rhombohedral ZnInGaO<sub>4</sub> (IGZO) (No. 160), substitutional cobalt on the gallium site (Co<sub>Ga</sub>)
functional: r2SCAN
remark: this charge state isn't settled
Bader charge of the Co atom in charge state 0: 1.55 e